DFT results

[ωB97M-V/SMD//B3LYP-D4 with no outer waters] aqueous [GeCl5(H2O)]⁻, octahedral, singlet: lowest Wiberg bond order from Ge to Cl = 0.65, highest Wiberg bond order from Ge to Cl = 0.71, Wiberg bond order from Ge to water = 0.28